Compound & System & Theory & Remark & Result \\
\hline
Cl-covered Si(001)-2×1 & reaction SiCl2(g) + Cl* → SiCl3* (insertion in a surface bond) at a surface Si atom, 2.36 nm² cell & rev-vdW-DF2//r²SCAN+rVV10 & not checked against measurements & activation barrier (from the adsorbed state) 0.37 eV; transition-state energy (relative to the separated reactants) 0.11 eV; reverse barrier 1.42 eV; overall barrier (largest rise from any state to a later one) 0.37 eV \\
AlH2* → AlH* + H* on Al/Sc-terminated Al3Sc(111) & - & optB88-vdW//rev-vdW-DF2 & the same calculation in rev-vdW-DF2 missed its lab check & activation barrier from the adsorbed reactant 0.51 eV \\
gas-phase reaction CoCp(C2H4)2 → CoCp(C2H4) + C2H4 & - & a collision-limit estimate on ωB97M(2)//PBE0-D3(BJ) & not checked against measurements; far from the other functionals & log10 of an upper bound on the high-pressure rate constant in s⁻¹ (200 °C) -6.7; log10 of an upper bound on the high-pressure rate constant in s⁻¹ (300 °C) -2.2; log10 of an upper bound on the high-pressure rate constant in s⁻¹ (400 °C) 0.9 \\
InGaZnO4 in a low-density amorphous state at 5.24 g/cm³ & In atom (bonded to 5 O; 3.58 Å from the defect) at interstitial H (charge +1; as a hydroxyl; nearest metals Zn at 2.4 Å, Zn at 2.5 Å, In at 2.7 Å, Ga at 3.5 Å and In at 3.6 Å) & HSE06 on r²SCAN geometries & such values missed their lab check, which had only other elements; a learned potential made the glass & quadrupole coupling C_Q of ¹¹⁵In 342 MHz \\
the gas-phase ion-pair formation e⁻ + PtMe3(OH) → PtMe2(OH)⁻ + CH3⁺ + e⁻ & - & r²SCAN-D4//ωB97X-D3(BJ) & not checked against measurements & thermochemical threshold energy at 0 K 10.07 eV \\
O_i in a-In2O3 & at a site where it rests at charge 0 as a peroxide ion, with O bonded to In at 2.21 Å, In at 2.45 Å, In at 2.57 Å, and O bonded to In at 2.18 Å, In at 2.23 Å, Fermi level at the conduction band minimum, against ½O2 & DFT (r2SCAN) & a learned potential made the glass; not checked against measurements, and a related check on crystals missed; one site in one model & formation energy (charge 0) 0.12 eV; formation energy (charge -2) -0.65 eV \\
splitting of adsorbed cyclo[CH(SiH)CHCHCHCH] into adsorbed Cp and adsorbed SiH on the Si-terminated (111) facet of CoSi2 & - & r²SCAN+rVV10//rev-vdW-DF2 & the same calculation in rev-vdW-DF2 missed its lab check; the barrier may be too low, as DFT didn't follow the whole path & activation barrier from the adsorbed reactant 0.83 eV \\
hafnon (hafnium(IV) silicate) & point defect Al_i, atoms exchanged with reservoirs of the pure elements & rev-vdW-DF2 with HSE06 band edges & a lower state may be missing; an unsure finite-size correction; not checked against measurements & formation energy with Fermi level in mid gap 1.62 eV; most stable charge with Fermi level in mid gap 3 e \\
polar o-HfO2 with 9.38% of the cations replaced by Zn and 4.69% of the O sites left vacant as compensation & fully relaxed, one Hf29Zn3O61 special quasirandom structure (SQS), single-domain, x_1 along the long axis and x_3 along P, with P referenced to fluorite & r²SCAN+rVV10 & - & clamped-ion piezoelectric constant e33 0.50 C/m²; internal-strain part of the piezoelectric constant e33 -1.49 C/m²; clamped-ion elastic constant C33 437 GPa \\
gas-phase reaction SiCl3CH3 → SiCl2CH2 + HCl & - & transition-state theory on CCSD(T)//PBE0-D3(BJ) with Lindemann falloff & the same calculation in ωB97M-V missed its lab check on main-group rates & log10 of the rate constant in s⁻¹ (300 °C, in 100 Pa of N2) -17.9 \\
OH-covered Cu2O(100) (5.6 bridging OH per nm²), a model for native Cu oxide & WCl5 adsorbed, supercell area 1.43 nm², p_gas = 10 Pa & transition-state theory on r²SCAN+rVV10 & not checked against measurements; a lower, reacted state exists; an electron probably moves on adsorption; includes a rearrangement of the surface & log10 of the equilibrium fractional coverage by the intact molecule, ignoring reactions (250 °C) 0.0 \\
an O vacancy near the interface of amorphous HfO2 on amorphous InGaZnO4 & 0.7 Å into the amorphous HfO2 from interface 2, at a site bonded to 2 Hf + 1 Zn, Fermi level at the VBM of amorphous InGaZnO4, against O2 molecules & DFT (r2SCAN) & one site in one model; a lower structure may be missing; not checked against measurements & formation energy (charge +2) -0.44 eV \\
reaction of the F⁻ anion with Si(OSiH3)2(OCH3)–OSiH3 (model compound for SiO2) that cleaves the Si–O linkage in water & associative attack at 1 molar etchant, with 3 more water molecules included explicitly & ωB97M-V/SMD//B3LYP-D4 & this method missed its lab check & Gibbs energy barrier at 25 °C (largest rise from the reactants or any minimum reached first) 78.6 kJ/mol; log10 of the Eyring rate per bond in s⁻¹ (25 °C, 1 mol/L of etchant) -1.0; log10 of the second-order Eyring rate constant per bond in L mol⁻¹ s⁻¹ (25 °C, dilute limit) -1.0 \\
amorphous Al2O3 surface bearing 7.2 OH groups per nm² & reaction aniline → NHPh* + H* (by N-H scission), cell footprint 1.11 nm² & optB88-vdW//r²SCAN+rVV10 & not checked against measurements; one patch of a glass that a learned potential made; other bonds change too; the slab has a lower form & reaction energy (from the separated reactants to the adsorbed products) -0.78 eV \\
antifluorite dirhodium phosphide & at the r2SCAN equilibrium geometry & LAK + Boltzmann transport with a constant mean free path & the same calculation in r2SCAN missed its lab check & apparent carrier density from the size of the mean Hall coefficient at 295 K 2.54 ×10²² cm⁻³; Hall mobility at 295 K per nm of mean free path 2.56 cm²/(V s) \\
the gas-phase dissociative electron attachment e⁻ + Ir(CO)2(NO) → Ir(CO)2 + NO⁻ & - & PBE0-D3(BJ)//ωB97X-D3(BJ) & not checked against measurements & thermochemical threshold energy at 0 K 1.98 eV \\